Computed values

Within LAK + Boltzmann transport, bcc W(100) slab with one Si adsorbate atom per surface supercell (surface cell area 161 Å²) (remark: the same calculation in r2SCAN missed its lab check; the bare face reconstructs in this cell) is found to have a degree of diffuse electron scattering, 1 - p (0 when purely specular) of 0.612, a thickness-normalised excess resistivity Δρ·d for one surface of a thick film of 14.04 μΩ cm nm, a diffuse-scattering cross-section of a single defect of 40.4 Å² and an excess ρ·t over the clean surface for a normalized defect density of 1 nm⁻² of 9.25 μΩ cm nm.

Si-terminated fluorite CoSi2(111) with one surface Si vacancy per cell (cleavage plane chosen to leave the surface layer 0.77 Å above the adjacent (Co) layer, 147 Å² in-plane cell) was studied in PBEsol + Boltzmann transport (remark: the same calculation in r2SCAN missed its lab check on pure metals), where its degree of diffuse electron scattering, 1 - p (0 when purely specular) equals 0.728, its thickness-normalised excess resistivity Δρ·d for one surface of a thick film equals 13.53 μΩ cm nm, its diffuse-scattering cross-section of a single defect equals 57.8 Å² and its excess ρ·t over the clean surface for a normalized defect density of 1 nm⁻² equals 10.75 μΩ cm nm.

Within LAK + Boltzmann transport, CsCl-type IrAl(110) with a flat, clean surface (primitive surface cell) (remark: the same calculation in r2SCAN missed its lab check on pure metals) is found to have a degree of diffuse electron scattering, 1 - p (0 when purely specular) of 0.286, a resistivity size-effect coefficient per surface, Δρ × t, thick-film limit, average over current directions of 13.95 μΩ cm nm, a one surface's contribution to (ρ − ρ$_0$)d in a thick film with current along [001] of 1.50 μΩ cm nm, a one surface's contribution to (ρ − ρ$_0$)d in a thick film with current along [1$\bar{1}$0] of 26.27 μΩ cm nm, a fraction of drift momentum lost in electron scattering, 1 - p, before relaxation (0 if specular) of 0.298 and a surface-scattering contribution to the resistivity–thickness product per surface, thick-film limit, for fully diffuse scattering (p = 0) of 48.82 μΩ cm nm.

Within r2SCAN + Boltzmann transport, fcc Rh(100) with one adsorbed Ru atom per cell (116 Å² surface cell) (remark: this method missed its lab check; a lower electronic state was found but not used) is found to have a degree of diffuse electron scattering, 1 - p (0 when purely specular) of 0.649, a thickness-normalised excess resistivity Δρ·d for one surface of a thick film of 4.32 μΩ cm nm, a diffuse-scattering cross-section of a single defect of 27.7 Å² and an excess ρ·t over the clean surface for a normalized defect density of 1 nm⁻² of 1.84 μΩ cm nm.